When HfSnTe₃S (No. 6) is calculated with LAK (remark: doubtful: it includes the strain energy of another functional's geometry), the mixing energy relative to HfSnS₄ and HfSnTe₄ in the P2/m structure is -38.60 meV per atom. When HfSnTeS₃ (No. 6) is calculated with LAK (remark: doubtful: it includes the strain energy of another functional's geometry), the mixing energy relative to HfSnS₄ and HfSnTe₄ in the P2/m structure is 5.838 meV per atom.